Simulation summary

formula & space group & theory & elastic constant C13 [GPa] & elastic constant C33 [GPa] & elastic constant C44 [GPa] & largest spin moment on one atom [μB] & Poisson's ratio (Hill average) & longitudinal speed of sound in a polycrystal [km/s] \\
\hline
TiAg2Al & P4/mmm & HISS & 93.97 & 99.00 & 71.51 & 1.223 & 0.346 & 4.464 \\